First-principles data

compound; case; functional; remark; electron affinity χ [eV]
Bi2 Ni1 S2 Te2; ultrathin sheet; PBE; doubtful; 4.52